First-principles data

When an O vacancy with added 2 H near the interface of SiO2 on Si0.5Ge0.5(001) strained to Si (Si0.5Ge0.5 side of interface 1, d = 0.3 Å) is calculated with hybrid DFT (HSE06) (remark: one site in one model), the net spin magnetic moment in charge state +2 is 0.00 μ_B.
We ran LAK on r2SCAN+rVV10 geometries on γ-InSe:Si (R3m) with 2% of In replaced by Si (3.4 × 10^20 cm^-3) (bulk van der Waals crystal, ordered neutral dopants on the site next to 3 Se and 1 In in the layer's lower half along z, lattice fixed at undoped-host r2SCAN+rVV10 values, 3m site, without spin-orbit coupling) (remark: the same calculation in HSE06 missed its lab check; another form is close in energy, and other methods may prefer it) and found that its c-axis electron conductivity mass of the pristine host under equivalent rigid-band n-type doping is 0.295 mₑ and its m_opt,⊥c (undoped host, RBA, matched electron concentration) is 0.337 mₑ.
We ran DFT (r2SCAN) on an In atom (bonded to 6 O; 3.65 Å from the defect) at an O vacancy (charge 0; the missing O was bonded to 3 In; nearest metals In at 1.8 Å, In at 2.0 Å, In at 2.5 Å, Zn at 3.4 Å and Ga at 3.5 Å) in non-crystalline In–Ga–Zn oxide with [In]:[Ga]:[Zn] = 2:3:1 (remark: not checked against measurements; a learned potential made the glass; with the core hole its sign may differ) and found that its In 1s binding energy shift in the initial-state approximation, relative to the In mean in the pristine film is -0.51 eV and its ΔEB(In 1s, initial state) with respect to the same site in the defect-free cell is -0.09 eV.
We ran DFT-PBEsol on Ag substituting for Ni at the Σ3 (111)[1-10] symmetric tilt grain boundary in CsCl-type NiAl (solute coverage of 1.76 nm⁻²) (remark: not checked against measurements) and found that its most-stable-site segregation energy, bulk NiAl same-site reference, negative when bound is -0.28 eV.
We ran r2SCAN+rVV10 on the band of the bend of OH bonded to Ga and Hf (mixed with the Hf-O stretch of O bonded to Ga and Hf; Hf-O stretch of OH bonded to Hf; one mode per cell) at the reacting site after the step Hf-O-H* + GaMe3 → Hf-O-GaMe2* + CH4 (earlier: HfCl4 binds at O-H and loses Cl as HCl, then H2O replaces the grafted group's Cl with OH, releasing HCl (three times)) on Q³ α-cristobalite SiO2(101) surface (4.9 SiOH nm⁻²) (1.6 nm² per periodic cell) (remark: not checked against measurements; the product may have lower forms) and found that its integrated IR absorption intensity per cell, polarised along the surface normal is 3.8 km/mol.
We ran harmonic transition-state theory on optB88-vdW//rev-vdW-DF2 on the reaction IrCl(CO)3* → Ir(CO)3* + Cl* on Si-terminated IrSi(011) (axes b < a < c) precovered with 7.6 CH3 per nm² (slab cell with a surface area of 1.57 nm²) (remark: the same calculation in rev-vdW-DF2 missed its lab check on clean surfaces' barriers; the saddle has no imaginary mode on a rigid slab; the surface itself rearranges; the layer rearranges into a higher form than its reference, and a lower one may exist; may be too fast, as any rise to the separated fragments isn't counted) and found that its log10 of the reactive uptake coefficient at 300 °C, excluding site blocking by the layer is -15.0.
We ran RPBE on r2SCAN geometries on the Na_Mo defect in dimolybdenum nitride (space group I4_1/amd, No. 141) (remark: not checked against measurements; the host's order may not be its lowest; the perfect host can distort, which makes this less sure; may not be converged with the cell's size) and found that its Na impurity formation energy, referenced to bulk Na and bulk Mo is 0.37 eV.
When Pd interstitial at the 90° Shockley partial dislocation in silicon (space group Fd-3m, No. 227) (Burgers vector 1/6⟨112⟩, line along ⟨110⟩, glide plane (111), core structure: glide set, with the double-period reconstruction, one defect per 15.4 Å of line) is calculated with HSE06 on r2SCAN geometries (remark: the same calculation in r2SCAN missed its lab check), the binding energy to the dislocation (positive = attractive) at a Fermi level 0.09 eV above the VBM is 0.82 eV and the binding energy to the dislocation (positive = attractive) at a Fermi level 0.97 eV above the VBM is 0.82 eV.
When a C atom (bonded to 3 H and N; one of 4 alike) of intact adsorbed SiMe2(NMe2)2 on bare (0001)-oriented β-Si3N4 surface (θ = 0.67 nm⁻²) is calculated with r2SCAN ΔSCF on r2SCAN+rVV10 geometries (remark: not checked against measurements; the surface is metastable, as it has a lower form; at best metastable, as a reacted form is lower), the ΔBE(C 1s) relative to C bonded to 3 H and 1 N in Me2Si(NMe2)2(g) is 0.18 eV, the C 1s core-level shift in the initial-state approximation, referenced to C bonded to 3 H and N in gaseous Me2Si(NMe2)2 is 1.47 eV and the relaxation part of the C 1s BE shift with respect to C bonded to 3 H and one N in gas-phase BDMADMS is -1.29 eV.
We ran r2SCAN+rVV10 on a parallel-plate capacitor of wurtzite-type Al0.67Sc0.33N(0001) with both Mo(110) plates grounded (8 cation planes thick, ordered alloy with zigzag chains of the rarer cation, bcc Mo strained to fit the film, abrupt single-domain model, with Ta in place of the metal of the electrode's first plane at its top interface, polarized toward the top interface, at the interface that the polarization points toward) (remark: not checked against measurements) and found that its areal density of Sc(film)–Ta(electrode) contacts is 18.1 per nm², its minimum distance between Sc in the film and Ta in the electrode is 2.94 Å and its average Sc–Ta contact length (Sc in the film, Ta in the electrode) is 3.61 Å.
When an H atom (neighbours Zn at 1.68 Å (which has 3 O), Ga at 1.69 Å (4 O); nearest O at 2.33 and 2.41 Å) at an O vacancy with one H 2.5 Å away (charge 0; as H on metal; the missing O was bonded to 1 In, 1 Ga and 1 Zn; the metals nearest to the vacant site are In at 2.0 Å, Zn at 2.2 Å, In at 2.6 Å, Ga at 3.1 Å and Zn at 3.1 Å) in low-density non-crystalline InGaZnO4 (mass density 5.24 g/cm³) is calculated with DFT (r2SCAN) (remark: a learned potential made the glass; this form is never the stable one in HSE06), the spin-up minus spin-down s-electron count in the atomic PAW sphere is 0.010 electrons.
We ran transition-state theory on PBEsol with r2SCAN+rVV10's prefactor on a single Al adatom at an Mg-substituted A-type step of Al(111), with every second edge atom replaced by Mg (remark: the same calculation in r2SCAN+rVV10 missed its lab check on barriers; the adatom is metastable, as it's lower once it enters or rearranges the surface; the added element's arrangement is assumed; the prefactor is assumed, and may be tenfold off) and found that its rate constant k(25 °C) per path for hops along the step's lower edge is 2.7e+07 s⁻¹, its rate constant k(100 °C) per path for hops along the step's lower edge is 2.9e+08 s⁻¹, its rate constant k(250 °C) per path for hops along the step's lower edge is 4.4e+09 s⁻¹ and its rate constant k(400 °C) per path for hops along the step's lower edge is 2e+10 s⁻¹.